Computed values

Q: What does PBEsol on HSE06 geometries give for Ge on Zr's site next to Ge on Zr's site in monoclinic ZrO2 (space group P21/c) (charge +1, spin 1/2, about Ci symmetry, nucleus: Zr with 7 O at 2.04 to 2.29 Å, 4.81 Å from the atom with the most spin, mean of 2 alike)?
A: The quadrupole coupling eQVzz/h of ⁹¹Zr is 32.5 MHz and the net spin on the atom (in its Voronoi cell) is 0.000 electrons.

Task: estimate the RPBE on r2SCAN geometries result for Mn diffusing by the vacancy mechanism in TiRu (space group Pm-3m, #221) (substitutional on the Ti site, paired with V_Ti) (remark: not checked against measurements; an upper bound; a lower path may be missing; activation energies built on it missed their lab check).
Answer: migration barrier (in all three dimensions) 2.43 eV and top of the highest hop in which the guest moves (above the lowest guest-vacancy pair) 2.18 eV

Task: estimate the PBEsol on HSE06 geometries result for the Mg-La pair (MgHf–LaHf) in o-HfO<sub>2</sub> (space group Pca2<sub>1</sub>, #29) (charge 0, spin 1/2, about C1 symmetry, nucleus: La with 8 O at 2.19 to 2.99 Å, part of the defect, 4.04 Å from the atom with the most spin) (remark: the electron may be partly the host's own; the isotropic part lacks core polarization).
Answer: isotropic ¹³⁹La hyperfine coupling a -1.81 MHz and axial ¹³⁹La hyperfine coupling b (A∥ = a + 2b) 2.62 MHz

Q: What does RPBE//r2SCAN+rVV10 give for the reaction O(surface) + 2 HBr(g) → 2 Br(surface) + H2O(g) on initially clean α-Al<sub>2</sub>O<sub>3</sub>(1-102) surface with 4.1 O atoms per nm² each replaced by 2 Br (A = 1.22 nm² per surface cell) (remark: not checked against measurements; a rebuilt layer, which a real surface needn't reach)?
A: The mean reaction energy (from zero up to this coverage) is -0.53 eV and the mean reaction energy (from 1.6 per nm² up to this coverage) is -0.21 eV.

Q: What does r2SCAN+rVV10 give for initially bare tetragonal SrTiO3(001), TiO2-ended, after replacing 9.9 O per nm² by S (A = 1.21 nm² per surface cell) (remark: a rebuilt layer, which a real surface needn't reach; from a provisional projection)?
A: The mean ICOHP of the intact back bonds to O before the modification (lifted surface Sr bonded to 4 S of the added atoms) is -0.66 eV and the mean ICOHP of the intact back bonds to O after the modification (lifted surface Sr bonded to 4 S of the added atoms) is -0.78 eV.

Task: estimate the r2SCAN+rVV10 result for Ga-site K (KGa) in zinc-blende GaSb.
Answer: unpaired electrons (charge 0) 0.0, unpaired electrons (charge -1) 1, unpaired electrons (charge -2) 0.0 and local moment on the K atom (charge -1, in its PAW sphere) 0.02 μB

Q: What does PBEsol ΔSCF on r2SCAN+rVV10 geometries give for a surface Si atom (bonded to 3 N, and to S of the adsorbate; 1.7 Å below the adsorbate-free surface's top heavy atom) beside the adsorbed product of the step NH2* + H2S → SH* + NH3 on β-Si<sub>3</sub>N<sub>4</sub>(10-10) termination carrying 4.5 NH<sub>2</sub> + 4.5 NH per nm² (surface concentration Γ = 0.76 nm⁻²) (remark: its lab check passed, but had no case like this; the product may have lower forms)?
A: The core-level Si 2p3/2 binding energy (from the vacuum level of the adsorbate-free surface, calibrated to one measured line) is 105.67 eV and the core-level Si 2p3/2 binding-energy shift (relative to the substrate's own line) is 0.22 eV.

Q: What does DFT-r2SCAN give for an O atom (bonded to 3 In and 1 Ga; 2.79 Å from the defect) at an O vacancy holding two H (charge +2; as one H on metal and a hydroxyl; the missing O was bonded to 2 In and 1 Ga; nearest metals In at 2.0 Å, In at 2.1 Å, Ga at 2.8 Å, Ga at 3.0 Å and Ga at 3.4 Å) in amorphous InGaZnO_x (In/Ga/Zn molar ratio 3/2/1) (remark: such values missed their lab check; a learned potential made the glass)?
A: The quadrupole coupling C_Q of ¹⁷O is -1.53 MHz and the field-gradient asymmetry η is 0.39.

Q: What does DFT-HSE06 give for Zn-site Ir (IrZn) in wurtzite ZnO (charge +1, spin 1, about Cs symmetry, nucleus: Ir with 5 O at 2.01 to 2.14 Å, part of the defect and with the most spin)?
A: The net spin on the atom (in its Voronoi cell) is 1.420 electrons, the net s spin on the atom (in its PAW sphere) is 0.107 electrons, the net p spin on the atom (in its PAW sphere) is 0.022 electrons, the net d spin on the atom (in its PAW sphere) is 1.284 electrons and the net f spin on the atom (in its PAW sphere) is 0.001 electrons.

Q: What does r2SCAN on r2SCAN+rVV10 geometries give for intact adsorbed GaMe3 on Si(100)-(2×1) with one NH<sub>2</sub> and one H coadsorbed on each dimer in a non-alternating arrangement along the row (surface concentration Γ = 0.85 nm⁻²)?
A: The shift of the vacuum level by the adsorbate (relative to the adsorbate-free surface) is 0.62 eV.

Task: estimate the DFT-HSE06 result for Ge on Al's site next to O on N's site in wurtzite AlN (space group P63mc) (charge -1, spin 1/2, about C1 symmetry, nucleus: Ge with 2 N at 1.98 to 2.02 Å, part of the defect and with the most spin) (remark: this charge is never the stable one; the isotropic part lacks core polarization).
Answer: isotropic ⁷³Ge hyperfine coupling a 8.53 MHz and axial ⁷³Ge hyperfine coupling b (A∥ = a + 2b) -19.6 MHz

Q: What does PBEsol on HSE06 geometries give for the Sc-F pair (ScMg–FO) in rock-salt MgO (charge +1, spin 1/2, about C2v symmetry, nucleus: F with 5 Mg at 2.08 to 2.24 Å and 1 Sc at 2.26 Å, part of the defect, 2.26 Å from the atom with the most spin) (remark: in a test radical the isotropic part was over 25% off the all-electron value)?
A: The isotropic ¹⁹F hyperfine coupling a is 259 MHz and the axial ¹⁹F hyperfine coupling b (A∥ = a + 2b) is 21.6 MHz.

Task: estimate the rev-vdW-DF2 result for the sublimation Al2(hmds)2(Me)2(NH2)2(s) → Al2(hmds)2(Me)2(NH2)2(g) (molecular crystal, sp. gr. P21/c, Z(primitive) = 2, assumed isotypic with the Ga analogue) (remark: this method missed its lab check on differences between like compounds; this functional's sublimation energies depend on the pseudopotentials).
Answer: static sublimation energy (no vibrations) 158.2 kJ/mol, sublimation enthalpy at 298 K 153.9 kJ/mol, energy to separate the crystal into unrelaxed molecules 164.6 kJ/mol and energy change of a free molecule on relaxing from its shape in the crystal -6.4 kJ/mol

Q: What does LAK ΔSCF on r2SCAN geometries give for an O atom (of a hydroxyl; neighbours Zn at 1.99 Å (which has 4 O), In at 2.23 Å (6 O), In at 2.35 Å (5 O); H at 0.980 Å; 0.98 Å from the defect) at interstitial H (charge -1; as a hydroxyl; nearest metals Zn at 2.2 Å, Zn at 2.2 Å, Zn at 2.6 Å, In at 2.7 Å and In at 2.9 Å) in non-crystalline In-Zn oxide of metal composition In:Zn = 1:2 (remark: a learned potential made the glass; it may ionize in a larger cell; metals trap two of the electrons, and in HSE06 such forms are almost never as stable as charge +1; without the cell's charged background, about 0.2 eV higher per unit of positive charge)?
A: The core-level O 1s binding-energy shift (relative to its element's mean in the defect-free film) is 1.66 eV.

Task: estimate the RPBE on rescaled r2SCAN geometries result for an excess fluorine atom in a-Ta<sub>75</sub>Si<sub>25</sub> (one simulation cell, highest-energy saddle on the lowest-barrier system-spanning path, near neighbours Ta 2.14, 2.17, 2.29, 2.31 Å, without ZPE) (remark: not checked against measurements; for H in metallic glasses such barriers are mostly above the measured ones; a learned potential made the glass).
Answer: activation energy of permeation (per atom, from F2 gas) -0.53 eV

Q: What does DFT-r2SCAN give for an O atom (bonded to 1 In and 3 Zn; 3.05 Å from the defect) at an O vacancy holding one H (charge -1; as H on metal; the missing O was bonded to 1 In and 3 Zn; nearest metals Zn at 2.0 Å, Zn at 2.2 Å, In at 2.2 Å, Zn at 2.4 Å and Zn at 3.2 Å) in amorphous InGaZnO_x (In/Ga/Zn molar ratio 2/1/3) (remark: such values missed their lab check; a learned potential made the glass; it may ionize in a larger cell; metals trap two of the electrons, and in HSE06 such forms are almost never as stable as charge +1)?
A: The quadrupole coupling C_Q of ¹⁷O is 2.43 MHz and the field-gradient asymmetry η is 0.52.

Q: What does DFT-r2SCAN give for an O atom (bonded to 3 Ga at 1.84 to 1.89 Å) (the lower in coupling of 2 such) in non-crystalline In-Ga oxide of metal composition In:Ga = 1:5 (sample 8, generated by quenching, no defect introduced) (remark: such values missed their lab check; a learned potential made the glass)?
A: The quadrupole coupling C_Q of ¹⁷O is 4.54 MHz and the field-gradient asymmetry η is 0.12.

Q: What does DFT-r2SCAN give for an added Bi atom in a-TaC (starting positions at the largest voids, after relaxation, mean over sites) (remark: not checked against measurements; a learned potential made the glass; the glass settled further at some sites)?
A: The solution energy (against bulk Bi) is 2.64 eV.

Q: What does LAK on r2SCAN geometries give for an O atom (bonded to 3 Ga; 2.83 Å from the defect) at an O vacancy holding one H (charge +1; as H on metal; the missing O was bonded to 2 Ga and 1 Zn; nearest metals Zn at 1.6 Å, Ga at 1.7 Å, Ga at 3.1 Å, Ga at 3.1 Å and Ga at 3.3 Å) in amorphous In-Ga-Zn oxide (In:Ga:Zn = 1:4:1) (remark: such values missed their lab check; a learned potential made the glass)?
A: The quadrupole coupling C_Q of ¹⁷O is 6.15 MHz.

Task: estimate the DD-PBE0 on HSE06 geometries result for Y-site Bi (BiY) in cubic Y<sub>2</sub>O<sub>3</sub> (space group Ia-3, #206) (charge +1, spin 1/2, on the Y site with 6 O at a mean 2.28 Å, about S6 symmetry, nucleus: Y with 6 O at 2.28 to 2.30 Å, 5.31 Å from the atom with the most spin, mean of 6 alike) (remark: this charge is never the stable one; the isotropic part lacks core polarization).
Answer: isotropic ⁸⁹Y hyperfine coupling a -0.78 MHz and axial ⁸⁹Y hyperfine coupling b (A∥ = a + 2b) -0.05 MHz

Q: What does DFT-HSE06 give for W on Hf's site near the interface of monoclinic HfO2(001) on amorphous SiO2 (1.1 Å into monoclinic HfO<sub>2</sub> from interface 2, site bonded to 7 O) (remark: one site in one model; a metastable level; includes a wider rearrangement of the stack; this method missed its lab check)?
A: The transition level above valence band of monoclinic HfO2 (0/-2) is 5.26 eV.

Q: What does r2SCAN+rVV10 give for wurtzite ZnO with Li on 8.33% of the cation sites and B on 8.33% of the cation sites (stress-free, one quasi-random Zn40Li4B4O48 cell, lowest unconstrained path found for polarization reversal in 48 formula units) (remark: not checked against measurements)?
A: The switching barrier is 60.7 meV per formula unit.

Q: What does rev-vdW-DF2 give for SiH<sub>3</sub>Cl* on Mo<sub>3</sub>Si(110) (Si-terminated) with 17.7 Mo per nm² pre-adsorbed (lateral cell area: 1.35 nm²) (remark: an adsorbed state may be short-lived; it may split as it lands)?
A: The net Bader charge on the adsorbate is -0.05 e, the work function change on adsorption is -0.47 eV and the highest harmonic wavenumber of the adsorbate is 2219 cm-1.

Q: What does PBE0-D3(BJ)//ωB97X-D3(BJ) give for the homogeneous gas-phase silylation step NbBr<sub>5</sub> + SiH<sub>2</sub>Cl<sub>2</sub> → Nb(SiHCl<sub>2</sub>)Br<sub>4</sub> + HBr (remark: not checked against measurements; an atom bridges the metal and another atom in the product)?
A: The reaction enthalpy at 298 K is 79.1 kJ/mol.